Simulation summary

At the PBE0-D3(BJ) level, gaseous In(iPr-amd)3 (iPr-amd: N,N'-diisopropylacetamidinato) shows a dipole moment of 0.11 D, a HOMO energy of -5.37 eV, a calculated HOMO-LUMO gap of 5.12 eV, a zero-point energy of 1925.4 kJ/mol, a standard entropy at 298 K of 981 J/(mol K) and a harmonic wavenumber of the strongest infrared band of 1598 cm-1.

According to ωB97M-V without VV10//ωB97X-D3(BJ), gaseous SiH2(nPr) (name: dihydrido(propyl)silicon) has a dipole moment of 1.01 D.

According to scalar-relativistic r2SCAN, the Tc + I system (two neutral atoms in free space) (lowest electronic state found, positive if the I end is positive) has a dipole moment (0.8 Å apart) of 2.80 D, a dipole moment (0.9 Å apart) of 2.59 D, a dipole moment (1 Å apart) of 2.31 D, a dipole moment (1.1 Å apart) of 1.47 D, a dipole moment (1.2 Å apart) of 1.26 D and a dipole moment (1.3 Å apart) of 1.23 D.

At the ωB97X-D3(BJ) level, gaseous Si(CH3)3(NHSi(NH2)3) shows a dipole moment of 0.67 D.

At the scalar-relativistic r2SCAN level, the Be + Cs system (two neutral atoms in free space) (lowest electronic state found, positive if the Cs end is positive) shows a dipole moment (0.125 Å apart) of 2.19 D, a dipole moment (0.15 Å apart) of 2.46 D, a dipole moment (0.2 Å apart) of 2.40 D, a dipole moment (0.25 Å apart) of 2.40 D, a dipole moment (0.3 Å apart) of 2.63 D and a dipole moment (0.35 Å apart) of 2.70 D.

According to scalar-relativistic r2SCAN, the He + I system (two neutral atoms in free space) (lowest electronic state found, positive if the I end is positive) has a dipole moment (0.1 Å apart) of 1.33 D, a dipole moment (0.125 Å apart) of 1.42 D, a dipole moment (0.15 Å apart) of 1.41 D, a dipole moment (0.2 Å apart) of 1.69 D, a dipole moment (0.25 Å apart) of 0.43 D and a dipole moment (0.3 Å apart) of 0.28 D.

According to ωB97X-D3(BJ), gaseous MoO(OH)Br2I has a dipole moment of 1.95 D.

At the ωB97M-V without VV10//ωB97X-D3(BJ) level, gaseous GeMe2(tBu) (name: (tert-butyl)dimethylgermanium) shows a dipole moment of 0.50 D.

According to PBE0-D3(BJ), gaseous [ZrBr4]2 has a dipole moment of 0.25 D, a HOMO energy of -8.44 eV, a calculated HOMO-LUMO gap of 5.08 eV, a zero-point energy of 19.7 kJ/mol, a standard entropy at 298 K of 644 J/(mol K) and a harmonic wavenumber of the strongest infrared band of 267 cm-1.

According to PBE0-D3(BJ), gaseous Hf(MeCp)(NMe2)3 has a dipole moment of 0.52 D, a HOMO energy of -5.58 eV, a calculated HOMO-LUMO gap of 5.32 eV, a zero-point energy of 934.6 kJ/mol, a standard entropy at 298 K of 642 J/(mol K) and a harmonic wavenumber of the strongest infrared band of 2959 cm-1.

According to PBE0-D3(BJ), gaseous TaCl4(NHtBu) has a dipole moment of 4.09 D, a HOMO energy of -8.24 eV, a calculated HOMO-LUMO gap of 5.06 eV, a zero-point energy of 376.0 kJ/mol, a standard entropy at 298 K of 523 J/(mol K) and a harmonic wavenumber of the strongest infrared band of 357 cm-1.

According to ωB97M-V without VV10//ωB97X-D3(BJ), gaseous Ru(EtCp)2 (name: bis(ethylcyclopentadienyl)ruthenium) has a dipole moment of 0.47 D and a mean static electronic polarizability of 26.4 Å³.